{"compound": "encounter complex for gas-phase conversion of HfHI3 and BH3 into HfH2I2 and BH2I by ligand exchange", "system": "singlet", "method": "ωB97X-D3(BJ)", "H-B Mayer bond order (additional bond between the two reactants)": 0.64, "total Hirshfeld charge on the first reactant's atoms [e]": 0.13}
{"compound": "encounter complex for gas-phase conversion of HfHCl3 and BH3 into HfH2Cl2 and BH2Cl by ligand exchange", "system": "singlet", "method": "ωB97X-D3(BJ)", "H-B Mayer bond order (additional bond between the two reactants)": 0.66, "total Hirshfeld charge on the first reactant's atoms [e]": 0.13}